First-principles data

Formula & Case & Theory & Remark & Result \\
\hline
(2×2)-O/Ru(0001) (0.25 ML, hcp hollow) & surface Ru atom (bonded to 9 Ru, and to O and C of the adsorbate; 1.2 Å below the adsorbate-free surface's top heavy atom; one of 2 alike) beside intact adsorbed RuCpEt(CO)2, coverage 0.99 × 10¹⁴ cm⁻² & r2SCAN on r2SCAN+rVV10 geometries & at best metastable, as a reacted form is lower & Bader charge on Ru in the ground state 0.19 e; q_Bader(Ru) with the core hole (hole charge included) -0.12 e \\
bare RuAl (110) substrate & surface Ru atom (bonded to 6 Al and 4 Ru, and to Cl of the adsorbate; 0.1 Å above the adsorbate-free surface's top heavy atom; one of 3 alike) beside reacted GeCl4 (split into ClGe (on Ru) and 3 × Cl (on Al and Ru)), coverage 1.00 × 10¹⁴ cm⁻² & r2SCAN on r2SCAN+rVV10 geometries & other products may be lower & Bader charge on Ru in the ground state -1.52 e; q_Bader(Ru) with the core hole (hole charge included) -1.39 e; range of initial-state Ru 3d5/2 core-level shifts among like atoms (max − min) 0.07 eV \\